Formula  System  Method  Remark  Result
monolayer BiOBr on Ti(0001)  -  r2SCAN+rVV10  the sheet didn't stay whole  work of separation without relaxation 3.736 J/m²; interlayer distance 2.052 Å; WF of the contact 4.756 eV; vacuum level change (sheet-covered minus bare surface) 0.266 eV
As substituting for Ge or Si at the CoSi2(001)/Si0.5Ge0.5(001) interface  2D concentration of 1.62×10¹⁴ atoms per cm²  DFT (r2SCAN)  a nearly equal site gives another shift; the contact is strongly strained; an idealized interface; this method failed its lab check  site energy w.r.t. the main interface site (substituting for Si, 1st CoSi2 atomic layer) 0.00 eV; dopant energy on the Si sublattice deep inside CoSi2, relative to the primary interface site 0.71 eV
VPd3 on BP(001)  -  r2SCAN with HSE06 band edges  this method failed its lab check  n-SBH 1.35 eV; p-SBH 0.60 eV
hexagonal Nb4AlC3(0001)/trigonal Si3N4(10-10) interface  -  r2SCAN+rVV10 with HSE06 band edges  this method failed a lab check: a barrier's change between two metals on one substrate  n-SBH 3.74 eV; p-SBH 2.40 eV
carbon replacing silicon at the interface between PdSi(001) and Si(111)  2D concentration of 1.3×10¹⁴ atoms per cm²  hybrid DFT (HSE06)  another sort of site lies lower; an idealized interface; the same calculation in r2SCAN failed its lab check  segregation energy from bulk Si -0.49 eV; segregation energy from bulk PdSi -2.44 eV; transfer energy from bulk Si to bulk PdSi 1.94 eV; change in electron barrier height upon doping 0.00 eV
film of crystalline CrNb on amorphous ZrO2, with 2 interfacial O atoms per nm²  -  DFT (r2SCAN)  a learned potential made the glass  metal work function after separation from the dielectric 4.531 eV; ideal work of separation with unrelaxed surfaces 3.403 J/m²
GaAs(001) covered by MoNi4  -  DFT (r2SCAN)  -  energy per unit interface area 0.84 J/m²
hexagonal AlTi4N3(0001)/cubic SiGe(110) interface  -  r2SCAN+rVV10 with HSE06 band edges  this method failed a lab check: a barrier's change between two metals on one substrate  n-SBH 0.64 eV; p-SBH 0.37 eV
crystalline Ti3Al on amorphous Al2O3  -  r2SCAN with HSE06 band edges  a learned potential made the glass; doubtful  p-SBH 4.847 eV
amorphous Al0.6Nb0.4O1.9/4H-SiC interface  -  dielectric-dependent PBE0  a learned potential made the glass  computed forbidden gap width of the dielectric 6.285 eV
Si(001) covered by HfRh  -  r2SCAN with HSE06 band edges  this method failed its lab check  n-SBH 0.44 eV; p-SBH 0.68 eV
V-terminated VB2(0001) with an Ag(001) overlayer  -  r2SCAN+rVV10  -  interface separation energy 3.03 J/m²; min(W_sep, 2γ_metal) 2.59 J/m²; wetting angle θ 0 degrees; interfacial distance 2.24 Å
Al0.6875Ga0.3125As0.1875Sb0.8125–Ga0.5625Al0.4375Sb heterointerface, pseudomorphic on AlSb(001)  -  HSE06+SOC  -  conduction band offset Ec(second layer) − Ec(first layer) 0.011 eV; valence band offset Ev(first layer) − Ev(second layer) -0.154 eV; computed band gap Eg of the first layer 1.222 eV; computed band gap Eg of the second layer 1.079 eV
gallium replacing silicon at the interface between NiSi(101) and Si(111)  2D concentration of 1.95×10¹⁴ atoms per cm²  DFT (r2SCAN)  an idealized interface; this method failed its lab check  dopant energy on the Si sublattice deep inside NiSi, relative to the primary interface site 0.40 eV
P63/mmc La(0001) on P-6m2 LiPd(0001)  -  r2SCAN+rVV10  -  work of separation per unit area 3.39 J/m²; minimum distance across the interface d_min 2.62 Å; work function difference (film minus the substrate) -1.86 eV
ScCo on GaN(000-1)  -  r2SCAN with HSE06 band edges  this method failed its lab check  n-SBH 0.34 eV; p-SBH 2.81 eV
rhombohedral KLuS2(10-14) with a trigonal Ta2C(01-11) overlayer  -  r2SCAN+rVV10  this method failed a lab check: work of separation  work of separation per unit area 1.05 J/m²
hexagonal WC(10-11) with a tetragonal HfSiO4(110) overlayer  -  r2SCAN+rVV10  this method missed its lab check  total (electronic + ionic) dielectric constant of the film's bulk phase along the interface normal 11.4; bulk ε∞ of the film material along the surface normal 3.66
ZnO(0001) covered by Ag3Sn  -  DFT (r2SCAN)  -  energy per unit interface area 0.93 J/m²
rhombohedral Cr2O3(10-11)/orthorhombic Al4CO4(110) heterostructure  -  r2SCAN+rVV10 with HSE06 band edges  -  valence band offset Ev(film) − Ev(substrate) -1.19 eV; conduction band offset Ec(film) − Ec(substrate) -1.85 eV
hexagonal Ti(10-10) with a tetragonal BaNb4O6(001) overlayer  -  r2SCAN+rVV10  -  work of separation per unit area 3.18 J/m²; minimum distance across the interface d_min 1.95 Å; work function difference (film minus the substrate) -0.64 eV
ScSi(010)/Si(001) interface with interstitial Cl  2D concentration of 1.69×10¹⁴ atoms per cm²  DFT (r2SCAN)  another sort of site lies lower; a lone dopant may differ; an idealized interface; this method failed its lab check  interstitial energy in the silicon interior with respect to the main interface site 1.79 eV; ΔE (main interface site → interfacial interstitial site) 0.00 eV; energy of an interstitial in ScSi away from the interface, relative to the main interface site 0.12 eV; dopant energy on the Si sublattice deep inside ScSi, relative to the primary interface site -0.87 eV
BaO-terminated BaSnO3(001) with an Ag(001) overlayer  -  r2SCAN+rVV10  this method failed a lab check: a work of adhesion's change between two substrates  interface separation energy 0.63 J/m²; min(W_sep, 2γ_metal) 0.63 J/m²; wetting angle θ 121 degrees
hexagonal WN(0001) with a monoclinic HfZrO4(10-2) overlayer  -  r2SCAN+rVV10  an idealized interface; this method failed its lab check  inverse areal capacitance of the interface with ions free to relax -0.1 m²/F; additional equivalent oxide thickness (EOT) including ionic relaxation 0.0 Å
tetragonal CaGeN2(101) with a hexagonal WB2(0001) overlayer  -  r2SCAN+rVV10  this method failed a lab check: work of separation  work of separation per unit area 2.71 J/m²
monoclinic YTaO4(010) with a hexagonal Ti(10-10) overlayer  -  r2SCAN+rVV10  -  minimum distance across the interface d_min 2.00 Å; interfacial dipole -0.39 eV
ZrN(001) with a Rh(111) overlayer  -  r2SCAN+rVV10  -  interface separation energy 3.78 J/m²; min(W_sep, 2γ_metal) 3.78 J/m²; wetting angle θ 65 degrees; interfacial distance 2.37 Å
crystalline BeNi on amorphous HfO2  -  DFT (r2SCAN)  a learned potential made the glass  metal work function after separation from the dielectric 4.598 eV; ideal work of separation with unrelaxed surfaces 2.425 J/m²
diamond(001) covered by Hf2Ni  -  r2SCAN with HSE06 band edges  this method failed its lab check  n-SBH 4.24 eV; p-SBH 1.06 eV
tetragonal PbTiO3(100)/cubic BN(100) heterostructure  -  r2SCAN+rVV10 with HSE06 band edges  -  valence band offset Ev(film) − Ev(substrate) -0.55 eV; conduction band offset Ec(film) − Ec(substrate) -3.48 eV
Co_Ni at the NiSi2(110)/Si(110) interface  2D concentration of 1.59×10¹⁴ atoms per cm²  hybrid DFT (HSE06)  an idealized interface; the same calculation in r2SCAN failed its lab check  solute energy relative to the main interface site (substituted for Ni, second atomic layer on the NiSi2 side) 0.00 eV; dopant energy on the Ni sublattice deep inside NiSi2, relative to the primary interface site -0.12 eV
Si(110) covered by Ti5Si3, with C segregation  -  DFT (r2SCAN)  -  energy per unit interface area 0.87 J/m²